- bare WC(0001), ending in W, recoil ejection of C from the surface, T = 0 K, cell area A = 0.88 nm², E_recoil = 12.58 eV, outward and ⊥ surface, C bound to 6 substrate W atoms, height −1.35 Å relative to the topmost atom, single trajectory: r2SCAN molecular dynamics normal translational energy En of C at time 3.9 fs 10.16 eV, normal translational energy En of C at time 8.64 fs 5.74 eV, normal translational energy En of C at time 13.6 fs 5.19 eV, normal translational energy En of C at time 18.96 fs 8.10 eV, normal translational energy En of C at time 22.82 fs 8.37 eV, normal translational energy En of C at time 27.75 fs 6.04 eV